According to DFT-r2SCAN, Sc3P2Se (P63/mmc) has a wavelength of the reflectance dip of 650 nm and a reflectivity at the dip of 30 %.